Computed values

Crystal & Symmetry & System & Functional & Remark & Result \\
\hline
β-Si3N4 & P63/m & interstitial Si, in its lowest form at each charge & r²SCAN & the spin is unsure; not checked against measurements & lowest eigenvalue of the elastic dipole tensor in charge state 0 (positive for lattice expansion) 0.9 eV; middle principal value of the elastic dipole tensor P_ij at q = 0 (positive = expands the crystal) 8.1 eV; P_1 in the 0 charge state (elastic dipole principal values ordered P_1 ≥ P_2 ≥ P_3, positive for dilatation of the crystal) 17.7 eV \\
L12 Al₃Sc & - & substitutional Co impurity at the Al site (Co_{Al}) & r²SCAN & not checked against measurements & lowest principal value of the force dipole tensor (positive when it dilates the crystal) -3.2 eV; intermediate eigenvalue of the elastic dipole tensor (positive for lattice expansion) -3.2 eV; largest eigenvalue of the defect force-dipole tensor (positive when the defect expands the lattice) -2.6 eV \\
bixbyite In2O3 & Ia-3 & Os on In's site, in its lowest form at each charge & r²SCAN & the supercell may bias an open shell's anisotropy; not checked against measurements & lowest eigenvalue of the elastic dipole tensor in charge state +1, with the Fermi level at the VBM (positive for lattice expansion) -5.9 eV; second-largest principal value of the elastic dipole tensor P_ij at q = +1 with the Fermi level at the valence band edge (positive sign for expansion) -4.9 eV; maximum principal elastic dipole, charge +1, E_F − E_VBM = 0 (positive for expansion) -3.7 eV \\
diamond cubic Si & - & Ga–Mn defect pair (Ga_{Si}–Mnᵢ), most stable configuration of each charge state & DD-r2SCAN & - & lowest eigenvalue of the elastic dipole tensor in charge state 0 (positive for lattice expansion) 4.3 eV; middle principal value of the elastic dipole tensor P_ij at q = 0 (positive = expands the crystal) 5.6 eV; P_1 in the 0 charge state (elastic dipole principal values ordered P_1 ≥ P_2 ≥ P_3, positive for dilatation of the crystal) 5.7 eV \\
wurtzite AlN & P6₃mc & C–O defect pair (C_{N}–O_{N}), most stable configuration of each charge state & HSE06 & the pair may not be bound; not checked against measurements & lowest eigenvalue of the elastic dipole tensor in charge state +2, with the Fermi level at the VBM (positive for lattice expansion) -2.6 eV; second-largest principal value of the elastic dipole tensor P_ij at q = +2 with the Fermi level at the valence band edge (positive sign for expansion) 3.3 eV; maximum principal elastic dipole, charge +2, E_F − E_VBM = 0 (positive for expansion) 14.4 eV \\
corundum (Al₂O₃) & - & interstitial Ge atom (Geᵢ), in the most stable geometry along its diffusion pathway & GGA-PBEsol & a rival form or path lies close; not checked against measurements & lowest eigenvalue of the elastic dipole tensor in charge state +4, with the Fermi level at the VBM (positive for lattice expansion) 9.4 eV; second-largest principal value of the elastic dipole tensor P_ij at q = +4 with the Fermi level at the valence band edge (positive sign for expansion) 11.0 eV; maximum principal elastic dipole, charge +4, E_F − E_VBM = 0 (positive for expansion) 56.2 eV \\
α-quartz SiO2 & P3221 & Bi on Si's site, in its lowest form at each charge & r²SCAN & a doubtful state; not checked against measurements & lowest eigenvalue of the elastic dipole tensor in charge state -1, with the Fermi level at the VBM (positive for lattice expansion) 4.3 eV; second-largest principal value of the elastic dipole tensor P_ij at q = -1 with the Fermi level at the valence band edge (positive sign for expansion) 5.5 eV; maximum principal elastic dipole, charge -1, E_F − E_VBM = 0 (positive for expansion) 12.7 eV \\
monoclinic ZrO₂ & - & Mg–vacancy defect pair (Mg_{Zr}–V_{O}), most stable configuration of each charge state & r²SCAN & not checked against measurements & lowest eigenvalue of the elastic dipole tensor in charge state 0 (positive for lattice expansion) -7.7 eV; middle principal value of the elastic dipole tensor P_ij at q = 0 (positive = expands the crystal) -1.4 eV; P_1 in the 0 charge state (elastic dipole principal values ordered P_1 ≥ P_2 ≥ P_3, positive for dilatation of the crystal) 0.9 eV \\